Q: What does PBE give for the Mn-Co-Sn compound MnCoSn4 (I422, No. 97) (under biaxial strain of +2.25% in the (110) plane, other dimensions fixed) (remark: doubtful)?
A: The D(E) averaged from about 0.4 eV below to about 0.4 eV above E_F is 0.591 states/eV per atom, the largest on-site spin moment is 2.828 Bohr magnetons, the E(ε) − E(0) is 11.01 meV/atom and the mean in-plane stress (negative in compression) is 3.859 GPa.

Q: What does PBEsol give for HfTiTa2Nb2C6 (P3m1) (+1.2% uniaxial strain along [0001])?
A: The D(E) averaged from about 0.4 eV below to about 0.4 eV above E_F is 0.308 states/eV per atom, the E(ε) − E(0) is 2.274 meV/atom and the longitudinal stress in uniaxial tension (+) or compression (−) is 5.504 GPa.

Q: What does PBEsol give for the hafnium vanadium nitride Hf2VN3 (P2_1/m, No. 11)?
A: The D(E) averaged from about 0.4 eV below to about 0.4 eV above E_F is 0.446 states/eV per atom, the electron spin polarization in an energy window around E_F is 15.04 %, the largest on-site spin moment is 0.933 Bohr magnetons and the total energy with respect to the P2/m-ordered phase is -1.131 meV/atom.

Q: What does r²SCAN+rVV10 give for CrHf4NbN6 (P-3m1) (+1.2% uniaxial strain along [0001])?
A: The D(E) averaged from about 0.4 eV below to about 0.4 eV above E_F is 0.292 states/eV per atom, the electron spin polarization in an energy window around E_F is -3.94 % and the largest on-site spin moment is 2.261 Bohr magnetons.